Calculated properties

[DFT (r2SCAN)] Ga2ZnPdY [No. 119]: volume = 18.1 Å³ per atom
[r2SCAN+rVV10] C10H12IN3O [No. 2]: volume = 10.2 Å³ per atom
[DFT (r2SCAN)] Pt3NbCa2Ge4 [No. 115]: volume = 19.1 Å³ per atom
[r2SCAN+rVV10] C19H8AuCl10Tl [No. 2]: volume = 15.0 Å³ per atom